1. F_O in amorphous In-Ga-Zn-O (In:Ga:Zn = 2:1:2), mean over sites, Fermi level at the conduction band minimum, against ½F2 and ½O2: HSE06 (relaxed in HSE06) (remark: a learned potential made the glass; not checked against measurements; some sites trap no further electrons; some of its traps are shallow in r2SCAN, and may ionise in a larger cell) formation energy (charge -1) 0.78 eV
2. cleavage of the Ga–As bond by H3PO4 in water for the Ga(OH)2(H2O)-AsH2 cluster model of GaAs, 6 further explicit waters, etchant at 1 mol/L, a path on which the metal first binds the new group: PBE0-D3(BJ)/SMD//B3LYP-D4 (remark: this method missed its lab check; includes the metal's uptake of water; the metal may hold too few waters) Gibbs energy of the reactant complex relative to the separated reactants (25 °C) -34.8 kJ/mol, Gibbs energy of the first transition state relative to the separated reactants (Ga-O forms, 25 °C) -9.2 kJ/mol, Gibbs energy of the first intermediate relative to the separated reactants (with the bond whole and a new group other than water on the metal, 25 °C) -56.7 kJ/mol, Gibbs energy of the second transition state relative to the separated reactants (H transfer, 25 °C) 16.9 kJ/mol, Gibbs energy of the second intermediate relative to the separated reactants (with the bond whole and a new group other than water on the metal, 25 °C) -9.3 kJ/mol
3. hydroxylated m-ZrO2(-111) with 4.5 bridging OH/nm², MoCl5 adsorbed on a full inhibitor layer of butylphosphonic acid (bound by BuPO3H2 + OH* → PC4H10O3* + H2O; 4.5 per nm²), less one molecule per cell,, 1.33 nm² cell: rev-vdW-DF2//r²SCAN+rVV10 (remark: not checked against measurements; the reference layer relaxed to a lower form) molecular adsorption energy (negative if bound) -0.63 eV
4. clean NiAl(110) slab, intact adsorbed TiI4, coverage 1.08 per nm²: r²SCAN on r²SCAN+rVV10 geometries (remark: at best metastable, as a reacted form is lower) work function with the adsorbate 4.50 eV
5. amorphous mixed oxide of indium, gallium and zinc in the atomic proportions 1:3:6, O atom (bonded to 1 In, 1 Ga and 1 Zn; 3.16 Å from the defect) at an O vacancy (charge 0; the missing O was bonded to 4 Zn; nearest metals Zn at 1.6 Å, Zn at 1.7 Å, Zn at 1.8 Å, Zn at 1.9 Å and Zn at 2.7 Å): r²SCAN (remark: such values missed their lab check; a learned potential made the glass) quadrupole coupling C_Q of ¹⁷O 3.88 MHz, field-gradient asymmetry η 0.89
6. amorphous In-Ga-Zn oxide (In:Ga:Zn = 4:2:3), In atom (bonded to 5 O; 3.60 Å from the defect) at interstitial H (charge +1; as a hydroxyl; nearest metals Zn at 2.4 Å, Zn at 2.5 Å, Zn at 2.6 Å, In at 2.8 Å and In at 3.6 Å): LAK on r²SCAN geometries (remark: such values missed their lab check, which had only other elements; a learned potential made the glass; includes a lasting rearrangement of the glass) quadrupole coupling C_Q of ¹¹⁵In -282 MHz
7. hydrogenated amorphous silicon carbonitride (SiCN:H) with 39% H (modelled as Si36N22C28H54), reaction Si-CH3 + H2 → Si-H + CH4 of one molecule with one Si-CH3 bond, mean over 3 typical bonds: r²SCAN+rVV10 (remark: this method missed its lab check on reaction energies; the glass is a bond-switching model) reaction energy (from the free gas and the empty glass, with the by-product removed to the gas, negative if favourable) -0.21 eV
8. the reaction HCN* → CH* + N* on Si-terminated Mo5Si3(110): harmonic transition-state theory on RPBE//rev-vdW-DF2 log10 of the forward rate constant in s⁻¹ (200 °C) 4.0, log10 of the forward rate constant in s⁻¹ (300 °C) 5.6, log10 of the forward rate constant in s⁻¹ (400 °C) 6.7, log10 of the backward rate constant in s⁻¹ (300 °C, per site at unit coverages) -1.1, log10 of the reaction probability per collision from the gas (300 °C) -4.1